Hf2N3Sc in No. 164 was studied in rMS-RPBEl, where its D(E) averaged from about 0.2 eV below to about 0.2 eV above EF equals 0.242 states/eV per atom.

Within MACE-MPA-0 (machine-learned potential), LaO6Sr2Ta in No. 148 (remark: without LO-TO splitting) is found to have a highest Γ-point phonon frequency of 729 cm-1.

Within vdW-DF-cx, BiCsO4Rb2 in No. 121 is found to have a mean atomic volume of 25 Å3/atom.

CrZn12 in No. 204 was studied in SevenNet-l3i5 (machine-learned potential) (remark: not the ground state), where its mean atomic volume equals 15 Å3/atom.